First-principles data

Calculations on SrAg4In (F-43m) with GGA-PBEsol (remark: without LO-TO splitting) yield a highest phonon wavenumber at q = 0 (without LO–TO splitting) of 215 1/cm. Calculations on Ti6HfAl (P-6m2) with mBEEF yield a mean atomic volume of 17 A^3/atom. With HSE06, we obtain for Hf3NbN4 (Pmmm) an electronic density of states near the Fermi level (within about 0.2 eV) of 0.281 states/eV per atom. With PET-MAD-S 1.6 (machine-learned potential), we obtain for MoVB4 (P6/mmm) a G_VRH of 175.2 GPa, an isotropic Young's modulus in the Voigt–Reuss–Hill (VRH) scheme of 415.0 GPa, an elastic stiffness constant C11 of 506.4 GPa, an elastic stiffness constant C12 of 125.6 GPa, an elastic stiffness constant C13 of 97.61 GPa and an elastic stiffness constant C33 of 351.6 GPa. Calculations on In3AlAs4 (P3m1) with r²SCAN (remark: doubtful) yield a phonon thermal conductivity along the c-axis at room temperature of 14.94 W/mK. Calculations on Sc2SbTe (P4/mmm) with GGA-PBEsol yield a product of resistivity and electron mean free path, averaged over directions of 17.02 10⁻¹⁶ Ω m², a ρλ perpendicular to the c-axis of 16.96 10⁻¹⁶ Ω m², a ρ × λ parallel to the c axis of 17.13 10⁻¹⁶ Ω m², a VRH Poisson's ratio of 0.267, a vL (polycrystal) of 4.657 km/s and a polycrystalline transverse sound velocity of 2.627 km/s. With GGA-PBEsol, we obtain for Ba3CaSe4 (Cmmm) an average high-frequency dielectric constant of 5.649 and an orientationally averaged refractive index in the long-wavelength limit of 2.377. Calculations on Ba2CuZnGa2 (P-6m2) with PET-OMAD-S (machine-learned potential) (remark: without LO-TO splitting) yield a highest phonon wavenumber at q = 0 (without LO–TO splitting) of 194 1/cm. With GGA-PBEsol, we obtain for HfPdGe (P63mc) a theoretical band gap of 0.0 eV. Calculations on Tl2Se5 (I4/m) with MS-PBEl yield a mean atomic volume of 32 A^3/atom. Calculations on MgCdZnTe2Se (C2) with r²SCAN yield a lattice parameter along the a axis of 6.208 Å, a b-axis lattice constant of 18.77 Å, a cell parameter along the c axis of 6.205 Å, a density of 4.928 g/cc, a mean nearest-neighbour (NN) spacing of 2.619 Å and a conventional unit-cell parameter β of 90.07 °. With TM, we obtain for NiAs-type AlP (P63/mmc) a mean atomic volume of 16 A^3/atom. With GGA-PBEsol, we obtain for Ga7P2Sb5 (R3m) (remark: without LO-TO splitting) a highest phonon wavenumber at q = 0 (without LO–TO splitting) of 348 1/cm. Calculations on PtAuZn (I4mm) with LDA yield an electronic density of states near the Fermi level (within about 0.2 eV) of 0.271 states/eV per atom and an average Fermi velocity of 9.996 10⁵ m/s. Calculations on MnRuNiAl (F-43m) (+2.25% uniaxial strain along [001]) with WC yield a net magnetic moment μ of 1.0 μB per atom. Calculations on VPdNi2Ge2 (P4mm) with rMS-RPBEl yield an electronic density of states near the Fermi level (within about 0.2 eV) of 0.855 states/eV per atom.